Calculated properties

[r2SCAN on HSE06 geometries] 4H-silicon carbide, F interstitial defect neighboring Ga replacing Si, 4H polytype, charge -1, spin 1/2, on the hexagonal site of Si, about C1 symmetry, nucleus: C with 3 Si at 1.85 to 1.87 Å and 1 Ga at 1.93 Å, 3.45 Å from the atom with the most spin (remark: this charge is never the stable one; in a test radical the isotropic part was over 25% off the all-electron value): isotropic ¹³C hyperfine coupling constant = 12.8 MHz, dipolar part of the ¹³C hyperfine interaction, (A∥ − A_iso)/2 = 5.40 MHz